First-principles data

amorphous 1:3:2 indium-gallium-zinc oxide, Zn atom (bonded to 6 O; to 5 O without the defect; 3.45 Å from the defect) at interstitial H (charge -1; as a hydroxyl; nearest metals Ga at 2.3 Å, Zn at 2.5 Å, Zn at 3.0 Å, In at 3.2 Å and Zn at 3.4 Å) | HSE06 on r²SCAN geometries (remark: such values missed their lab check; a learned potential made the glass; metals trap two of the electrons, and in HSE06 such forms are almost never as stable as charge +1; the sign means little, as η is near 1) | quadrupole coupling C_Q of ⁶⁷Zn: -18.5 MHz